Crystal & Case & Method & Remark & Tensile (+) or compressive (−) surface stress along the cell's 5.19 Å axis [N/m] & Surface stress perpendicular to the 5.19 Å cell edge (tensile positive) [N/m] & Absolute in-plane shear surface stress parallel to the 5.19 Å cell edge [N/m] \\
\hline
a free-standing (11-20) film of 5 cation layers cut from wurtzite (P63mc) GaN & bare & r²SCAN+rVV10 & not checked against measurements & -0.74 & -0.63 & 0.00 \\